Computed values

With r²SCAN, we obtain for PtSnO4 (space group I4_1md, tetragonal) a lowest zone-centre optic mode frequency (negative when imaginary) of 49.63 cm-1.
Calculations on AuSi (space group Pnma, orthorhombic) with GGA-PBEsol yield a lowest zone-centre optic mode frequency (negative when imaginary) of 38.49 cm-1.